Computed values

Calculations on rhombohedral TcCo2Al4(0001) [R-3m, rhombohedral] with r2SCAN meta-GGA (remark: on (0001), next to Co) yield a kinetic barrier to dissociative adsorption of CH4 gas with the r2SCAN meta-GGA of 0.818 eV and an E_TS(CH4 dissociation, r²SCAN) of 0.82 eV.
With r2SCAN meta-GGA, we obtain for the (101) surface of RhSe2 [Pnma] (remark: on (101), C next to Rh, H to Rh and Se) a kinetic barrier to dissociative adsorption of CH4 gas with the r2SCAN meta-GGA of 1.057 eV and an E_TS(CH4 dissociation, r²SCAN) of 1.06 eV.
Calculations on cubic TaTc(110) [Pm-3m, cubic] with r2SCAN meta-GGA (remark: on (110), next to Ta and Tc) yield a kinetic barrier to dissociative adsorption of CH4 gas with the r2SCAN meta-GGA of 0.597 eV, a dissociative chemisorption energy of CH4 with fragments on neighbouring sites at the r²SCAN level of -1.01 eV and an E_TS(CH4 dissociation, r²SCAN) of 0.60 eV.
With r2SCAN meta-GGA, we obtain for triclinic copper metavanadate(101) [P-1, triclinic] (remark: on (101), C next to Cu, H to Cu and O) a kinetic barrier to dissociative adsorption of CH4 gas with the r2SCAN meta-GGA of 1.45 eV, a dissociation barrier of adsorbed CH4 (r2SCAN) of 1.57 eV and an E_TS(CH4 dissociation, r²SCAN) of 1.45 eV.
With r2SCAN meta-GGA, we obtain for orthorhombic NbCoB3(010) [Cmcm, orthorhombic] (remark: on (010), next to Co) a kinetic barrier to dissociative adsorption of CH4 gas with the r2SCAN meta-GGA of 0.933 eV, a dissociation barrier of adsorbed CH4 (r2SCAN) of 1.01 eV and an E_TS(CH4 dissociation, r²SCAN) of 0.93 eV.
Calculations on the (010) surface of Cu2MgSiSeS3 [Pmn21] with r2SCAN meta-GGA (remark: on (010), next to Cu) yield a kinetic barrier to dissociative adsorption of CH4 gas with the r2SCAN meta-GGA of 2.15 eV, a dissociation barrier of adsorbed CH4 (r2SCAN) of 2.25 eV and an E_TS(CH4 dissociation, r²SCAN) of 2.15 eV.
With r2SCAN meta-GGA, we obtain for the (100) surface of Sc3TlB [Pm-3m] (remark: on the Sc2B side of (100), C next to Sc, H to B and Sc) a kinetic barrier to dissociative adsorption of CH4 gas with the r2SCAN meta-GGA of 0.443 eV, a dissociative chemisorption energy of CH4 with fragments on neighbouring sites at the r²SCAN level of -1.19 eV and an E_TS(CH4 dissociation, r²SCAN) of 0.44 eV.
Calculations on tetragonal In2GeSe(102) [I-42d, tetragonal] with r2SCAN meta-GGA (remark: on (102), C next to In, H to Ge) yield a kinetic barrier to dissociative adsorption of CH4 gas with the r2SCAN meta-GGA of 1.758 eV, a dissociation barrier of adsorbed CH4 (r2SCAN) of 1.87 eV, an E_TS(CH4 dissociation, r²SCAN) of 1.76 eV and a dissociative chemisorption energy of CH4 with fragments on neighbouring sites at the r²SCAN level of 0.45 eV.
Calculations on tetragonal TiMnGa2(111) [P4/mmm, tetragonal] with r2SCAN meta-GGA (remark: on (111), next to Mn and Ti) yield a kinetic barrier to dissociative adsorption of CH4 gas with the r2SCAN meta-GGA of 1.15 eV and an E_TS(CH4 dissociation, r²SCAN) of 1.15 eV.
Calculations on the (0001) surface of YAg2Zn3 [P6/mmm] with r2SCAN meta-GGA (remark: on the YAg2 side of (0001), C next to Y, H to Ag and Y) yield a kinetic barrier to dissociative adsorption of CH4 gas with the r2SCAN meta-GGA of 1.407 eV, a dissociation barrier of adsorbed CH4 (r2SCAN) of 1.50 eV and an E_TS(CH4 dissociation, r²SCAN) of 1.41 eV.
Calculations on the (131) surface of Ti5Cu [Cmmm] with r2SCAN meta-GGA (remark: on (131), next to Ti) yield a kinetic barrier to dissociative adsorption of CH4 gas with the r2SCAN meta-GGA of 0.193 eV, an E_TS(CH4 dissociation, r²SCAN) of 0.19 eV and a dissociative chemisorption energy of CH4 with fragments on neighbouring sites at the r²SCAN level of -1.50 eV.
With r2SCAN meta-GGA, we obtain for orthorhombic Y2Pt(210) [Pnma, orthorhombic] (remark: on (210), C next to Y, H to Pt and Y) a kinetic barrier to dissociative adsorption of CH4 gas with the r2SCAN meta-GGA of 0.624 eV, a dissociation barrier of adsorbed CH4 (r2SCAN) of 0.87 eV, an E_TS(CH4 dissociation, r²SCAN) of 0.62 eV and a dissociative chemisorption energy of CH4 with fragments on neighbouring sites at the r²SCAN level of -0.44 eV.